First-principles data

Rh(cod)(Cp)* + O* → Rh(cyclo[CCH2CH2CHCHCH2CH2CH])(Cp)* + OH* on Rh(100), cod: 1,5-cyclooctadiene
functional: rev-vdW-DF2
remark: this method puts whole depositions too far uphill; an adsorbate's ring lies on the surface, and has nearly left its metal
reaction energy with each species adsorbed separately: -2.08 eV

the reaction AlH2Cl* → AlH2* + Cl* on Al-terminated D023-ZrAl3(110)
functional: r2SCAN+rVV10//rev-vdW-DF2
remark: this method puts whole depositions too far uphill
reaction energy with each species adsorbed separately: 0.21 eV

dissociation step Al(N(CH3)2)2Cl(ad) → Al(N(CH3)2)2(ad) + Cl(ad) on the Al/Ru-terminated RuAl(110) slab
functional: r2SCAN+rVV10//rev-vdW-DF2
remark: this method puts whole depositions too far uphill; the slab's lower magnetic state isn't used
reaction energy with each species adsorbed separately: 0.46 eV

(0001) surface of β-Si3N4 with 6.0 NH2 nm⁻² and 6.0 NH nm⁻², etch step (*N)SiF3 + HF(g) → *NH + SiF4(g) (HF breaking the last Si-N back bond; once the site has reacted with 2 HF; the site also has a dative bond), 1.50 nm² surface cell
functional: ωB97M-V//r2SCAN+rVV10
remark: not checked against measurements; other bonds change too; the by-product is still bonded; the reference surface relaxed to a lower form
energy of the adsorbed products relative to the separated reactants, before desorption: -1.35 eV
desorption energy of the product molecule: 0.81 eV

CHCHCCH(O)CH2CH2CC* + O* -> CCHCCH(O)CH2CH2CC* + OH* on Ir (100)
functional: rev-vdW-DF2
remark: not checked against measurements
reaction energy with each species adsorbed separately: 0.30 eV

Ru(10-10) with 1.1 Cl per nm² on its terrace, etch step *RuCl + *Cl → RuCl2(g) (the Ru is an adatom, and takes Cl from the terrace), 0.92 nm² cell
functional: rev-vdW-DF2//r2SCAN+rVV10
remark: not checked against measurements; its electronic state is in doubt; r2SCAN+rVV10's magnetism here may be an artefact
energy of reaction to the adsorbed products, desorption energy not included: 0.33 eV
reaction energy to the adsorbed product in its most stable configuration found: -0.02 eV

Cl loss from SiClI2* to give SiI2* and Cl* on the Si-terminated (210) facet of HfSi (axis convention b < c < a)
functional: r2SCAN+rVV10//rev-vdW-DF2
remark: not checked against measurements
reaction energy with each species adsorbed separately: -0.47 eV

reaction Al(Me-amd)(CH3)* → Al(Me-amd)* + CH3* on Al-terminated Ni2Al3(10-11), Me-amd: N,N'-dimethylacetamidinate
functional: optB88-vdW//rev-vdW-DF2
remark: this method puts whole depositions too far uphill
reaction energy with each species adsorbed separately: 0.29 eV